Calculated properties

Crystal	Space group	Case	Functional	Enthalpy relative to the R$\bar{3}$m phase [meV/atom]
zinc-blende GaSb	F-43m	at 2 GPa	PET-OMAD-S (machine-learned potential)	-197.1